ordered Cd₀.₂₅Hg₀.₇₅Te (I4̄2m) was studied in LDA (remark: doubtful: it includes the strain energy of another functional's geometry), where its formation energy equals -0.15 eV per atom.

Within PET-OMat-S (machine-learned potential), Al₂B₂N₂SbAs (Cm) (in the Ga₂B₂N₂SbAs lattice) (remark: without LO-TO splitting) is found to have an ω_max(Γ) of 769 cm-1.

Within SOGGA, gadolinium cobalt germanide (GdCo₂Ge₂) (I4/mmm) (remark: not the ground state) is found to have a total magnetic moment per atom of 1.42 μB/atom.

strontium oxide (SrO₂) (Pna2₁) was studied in PET-OMat-S (machine-learned potential), where its highest Gamma-point phonon wavenumber of the calculated cell equals 839.8 cm-1.

Within r2SCAN+rVV10, lithium strontium selenide (Li₂SrSe₂) (P3̄m1) is found to have a cell volume per atom of 22.9 Å3/atom.

the Mg-Y-Zn-Al compound MgY₄Zn₂Al (R3̄m) was studied in SG4, where its formation energy equals -0.29 eV per atom.

ZrZn2Ge (I4/mmm) was studied in LDA, where its formation energy equals -0.35 eV per atom.

the Li-Hf-Pt-Tl compound LiHfPtTl (F4̄3m) was studied in DD-RSH-CAM, where its calculated smallest valence-to-conduction band gap at the same k-point equals 1.944 eV.